formula	space group	system	theory	remark	result
elementary step H2* → 2H* on Mo(110) in the presence of 4.5 N(CH3)2* per nm²	-	slab cell with a surface area of 1.12 nm²	optB88-vdW//rev-vdW-DF2	the same calculation in rev-vdW-DF2 missed its lab check on clean surfaces' barriers; the layer rearranges into a higher form than its reference, and a lower one may exist; no saddle, as the path falls straight to the products	maximum of the proposed path's energy profile (separately adsorbed products set to zero) 1.36 eV; Ea,app along the proposed path (gas-phase reactant as reference) 0.02 eV
clean TiN(100)	-	reaction Mo(C6H6)2 → C12H11Mo* + H* (by C-H scission, on the surface's metal atoms) at a full inhibitor layer of aniline (bound by aniline → C6H6N* + ½ H2; 4.5 per nm²), in-plane cell area 1.78 nm²	optB88-vdW//r2SCAN+rVV10	not checked against measurements; a spectator ligand has slipped on or left its metal	activation barrier from the adsorbed state 4.27 eV
Ce-doped t-ZrO2 (P42/nmc, 6.25% Ce on cation sites)	-	epitaxially strained to the (001) plane of the polar phase at +2% biaxial strain, in its own lowest-energy orientation, single Zr30Ce2O64 SQS	r2SCAN+rVV10	not checked against measurements; the tetragonal cell is distorted, and is tetragonal only on average	short lattice constant of the pseudocubic cell 5.153 Å; intermediate pseudocubic lattice parameter 5.189 Å; long-axis lattice parameter of the pseudocubic cell 5.394 Å
wurtzite GaN	-	complex formed by a B-for-Ga substitution and a Ga vacancy defect (B_Ga–Vac_Ga), lowest-energy state along the hop path	r²SCAN	a rival form or path lies close; not checked against measurements	relaxation volume at charge -3, Fermi level at the top of the valence band -8.8 Å3; defect relaxation volume in charge state -3 at EF = E_CBM -25.9 Å3
2H-WSe2	-	Ir-for-W substitution (Ir_W)	HSE	-	Ir–Se nearest-neighbour bond length for charge +1 2.44 Å; magnitude of the Ir displacement from its lattice site for defect charge +1 0.30 Å; Ir–Se nearest-neighbour bond length for charge 0 2.44 Å; magnitude of the Ir displacement from its lattice site for defect charge 0 0.31 Å; Ir–Se nearest-neighbour bond length for charge -1 2.40 Å; magnitude of the Ir displacement from its lattice site for defect charge -1 0.64 Å
gaseous MoCl3(PMe3)⁺	-	triplet, cation of: trichloro(trimethylphosphine)molybdenum	PBE0-D3(BJ)//ωB97X-D3(BJ)	the singlet is spin-contaminated, so the true gap is probably about twice this	ΔE(triplet → singlet) excluding zero-point energy 0.35 eV
(0001)-oriented Ni2Al3 surface	No. 164	outer planes as cut: Al/Al/Ni/Al at depths of 0.0/1.4/2.5/3.2 Å, axes: 4.0 × 4.0 × 4.9 Å	rev-vdW-DF2	not checked against measurements	surface energy σ (at mid-range chemical potentials) 2.3 J m-2; surface energy σ (Al-poor limit) 2.5 J m-2; surface energy σ (Al-rich limit) 2.0 J m-2
substrate-free Hf0.5Zr0.5O2 film 8 cation layers thick, cut parallel to the (110) plane of the monoclinic P21/c crystal	-	Hf/Zr in alternate layers, double-sided adsorption, 5 H2O per side, cell area 38 Å²	r2SCAN on r2SCAN+rVV10 geometries	not checked against measurements; some molecules are loosely bound and turn easily; sensitive to the arrangement of H	size of the vacuum-level shift from one face to the other 0.24 eV